Within ωB97X-D3(BJ), the transition state of the gas-phase insertion Pt(MeCp)(CH3)3 + GeH2 → Pt(GeH2CH3)(MeCp)(CH3)2 (on the singlet surface) is found to have an absolute value of the imaginary frequency of 196 cm-1, a d(C–Ge) of the additional bond between the reactants of 4.32 Å, a C-Ge Mayer bond order (extra bond between the reactants) of 0.17 and a Σq_Hirshfeld (atoms of reactant 1) of 0.05 e.
Within PBEsol, monolayer Al₂Te₃ in the α-In₂Se₃ structure (in a form with sixfold metals and the middle anion centred (AbCaB), on its own relaxed lattice) (remark: not checked against measurements; the gap closes away from the polar form, so it's sensitive to the k-mesh) is found to have an energy relative to the polar form of 73.48 meV per 5-atom cell.
Within transition-state theory on r2SCAN+rVV10, the reaction Ti-O + NH3 → Ti-NH2 + H-O of one molecule with one Ti-O bond in non-crystalline SrTiO₃ (at one 1.77 Å bond chosen for a low-energy saddle point, where the Ti under attack has 5 O neighbours and the leaving O has 1 Ti and 3 Sr, its other bonds lying at 91°, 100° and 147° to this one) (remark: not checked against measurements; a learned potential made the glass; other bonds change too; may be several orders of magnitude too high; the search is unsure in glasses with a metal; includes the molecule's move from another atom, where it may react more easily; the attacked bond doesn't fully break; no tunnelling or back reaction) is found to have a log10 rate coefficient (s⁻¹, molecule already at the bond, 25 °C) of 10.0.
A Si atom (bonded to 2 H and 2 I) of intact adsorbed SiH2I2 on clean GaN(10-10) surface (1.01 nm⁻² coverage) was studied in PBEsol ΔSCF on r2SCAN+rVV10 geometries (remark: not checked against measurements; at best metastable, as a reacted form is lower; less sure, as electrons probably drifted into a level that the hole pulls down), where its ΔBE(Si 2p3/2) vs. Si bonded to 2 H and 2 I in SiH₂I₂(g) equals -0.59 eV.